LDA predicts that the (100) face of Cu₂In₂Sb (space group C2/m) (12.9 Å slab) has a near-Fermi-level density of states (DOS, window half-width ≈ 0.2 eV) of 0.453 states/eV per atom. r2SCAN gives a neutral Ta vacancy (4-fold site) in Ta4SiC2 (space group Cmcm) (42-atom cell) a mean outward NN displacement Δr around the defect of 0.063 Å and a maximum atomic displacement in the host lattice of 0.086 Å. r2SCAN predicts that SnPbGe₃Si (space group Cm) has a mean nearest-neighbour (NN) distance of germanium for a coordination number of 4 of 2.571 Å and a mean nearest-neighbour (NN) distance of lead for a coordination number of 4 of 2.698 Å. v2-sregTM gives a (100) thin film of Co₃Ga (ca. 7 Å thick, outermost gallium exchanged for tin) a magnetization M of 1.1 μB per atom. HSE06 predicts that LuSeO₃F (space group P2₁/m) has a formation energy of -2.5 eV per atom. MACE-MPA-0 (machine-learned potential) gives VMo₆ (space group C2/m) a volume per atom of 15 Å3/atom. r2SCAN predicts that Ag₂CdSnS₂Se₂ (space group C2) has a unit cell dimension a of 13.50 Å, a cell parameter along the b axis of 5.853 Å and a lattice constant c of 5.877 Å. r2SCAN predicts that the (110) face of IrNiCuAl (space group F-43m) (8.2 Å slab) has a surface formation energy of 2.1 J/m^2. HSE06+D3(BJ) gives BiSb₂Te₄ (space group R-3m) (remark: doubtful) a near-Fermi-level density of states (DOS, window half-width ≈ 0.4 eV) of 0.416 states/eV per atom. AM05 predicts that the (100) surface of InGaAs2 (space group P-4m2) (10.4 Å film) has a calculated band gap E_g of 0.8 eV. Experimentally, Ga0.5In0.5As (alloy) has a band gap of 0.8 eV (polycrystal, 100 K, direct, n = 5e16 to 2.5e18 cm-3, photoconductivity). r2SCAN predicts that a v_Te⁰ center (next to 1 Cr and 3 Cu) in BaCuCrTe₃ (space group P2₁/m) (24-atom simulation cell, with respect to the elemental phases) has a ΔE_f of 2.7 eV. r2SCAN predicts that a neutral O vacancy (site 2 of 4) in Ba4Sc3O10 (space group I4/mmm) (34-atom cell, from the pure elements) has a ΔE_f of -0.4 eV. r2SCAN predicts that ScSnGe2 (space group Cmcm) has a volume per atom of 21 Å3/atom. HSE06 predicts that the (010) surface of CoPS (space group P21/c) (10.7 Å film) has a calculated min. direct gap of 1.123 eV. HSE12 gives the (10-11) face of lanthanum yttrium oxide (LaYO₃) (space group P6/mmm) (12.1 Å slab) an electron affinity of 1.1 eV. r2SCAN predicts that Ir substituting for Pt in Pt (space group Fm-3m) (1 in 27) has a substitutional energy of 0.3 eV.